Calculated properties

## HfMoN$_{2}$ in #164
SevenNet-l3i5 (machine-learned potential) results
energy of formation: -0.89 eV per atom

## ordered Si$_{0.5}$Ge$_{0.25}$Sn$_{0.25}$ in #156
DFT-r2SCAN results
remark: doubtful: it includes the strain energy of another functional's geometry
energy of formation: 0.13 eV per atom

## Fe$_{6}$As$_{2}$P in #44
DFT-PBE results
energy of formation: -0.23 eV per atom

## Nb$_{3}$W$_{3}$Co$_{6}$Ni in #8
DFT (LDA) results
remark: doubtful: it includes the strain energy of another functional's geometry
energy of formation: -0.17 eV per atom

## Zn2SnSiO6 in R3
PW91 results
remark: doubtful: it includes the strain energy of another functional's geometry
energy of formation: -1.84 eV per atom

## InB$_{3}$N$_{4}$ in #25
DFT (LDA) results
remark: doubtful: it includes the strain energy of another functional's geometry
energy of formation: -0.33 eV per atom

## ZnSiN$_{2}$ in #156
optB88-vdW results
energy of formation: -0.59 eV per atom

## InNbC2 in P63mc
DFT-PBE results
energy of formation: 0.49 eV per atom

## NbSnBi in #9
SCAN results
remark: doubtful: it includes the strain energy of another functional's geometry
energy of formation: -0.08 eV per atom

## WZrSi$_{2}$O$_{8}$ in #6
DFT-PBE results
energy of formation: -2.47 eV per atom

## Na$_{2}$H$_{2}$PCl in #38
PBE+D3(BJ) results
energy of formation: -0.63 eV per atom

## RbMg$_{2}$AsSe in #119
DFT-PBEsol results
energy of formation: -0.70 eV per atom